{"compound": "WSSe", "space_group": "P-3m1", "method": "GFN1-xTB (tight binding)", "remark": "doubtful: it relaxed to a cell whose proportions differ from the given one's by over 8%", "mean atomic volume [A^3/atom]": 17.9}
{"compound": "GaAlO3", "space_group": "R3m", "method": "RPBE", "mean atomic volume [A^3/atom]": 10.1}
{"compound": "SnZrPb2O6", "space_group": "P4/mmm, no. 123", "method": "SevenNet-0 (machine-learned potential)", "mean atomic volume [A^3/atom]": 14.4}
{"compound": "SnZnN2", "space_group": "P-6m2, no. 187", "method": "PBE+D3(BJ)", "mean atomic volume [A^3/atom]": 14.9}
{"compound": "In4Te2SeS", "space_group": "I-4m2", "system": "+3% biaxial strain in the (001) plane", "method": "PET-MAD-S 1.6 (machine-learned potential)", "mean atomic volume [A^3/atom]": 28.2}
{"compound": "TiSi2C3", "space_group": "P3m1, no. 156", "method": "PBE", "mean atomic volume [A^3/atom]": 11.4}
{"compound": "In4ISe2S", "space_group": "Cm, no. 8", "system": "under 4 GPa", "method": "LDA", "mean atomic volume [A^3/atom]": 24.3}
{"compound": "CaPd5Se", "space_group": "P4/mmm, no. 123", "method": "r2SCAN+rVV10", "mean atomic volume [A^3/atom]": 16.8}
{"compound": "Sn2GeC", "space_group": "P-4m2, no. 115", "method": "PBEsol", "mean atomic volume [A^3/atom]": 21.8}
{"compound": "InGaSeTe", "space_group": "P-6m2", "method": "LDA", "mean atomic volume [A^3/atom]": 28.7}
{"compound": "SnSrCs2Cl6", "space_group": "P4/mmm, no. 123", "method": "PET-OMAD-S (machine-learned potential)", "mean atomic volume [A^3/atom]": 34.5}
{"compound": "MgCdSTe", "space_group": "P3m1", "system": "+2% biaxial strain in the (0001) plane", "method": "PET-OMAD-S (machine-learned potential)", "mean atomic volume [A^3/atom]": 29.1}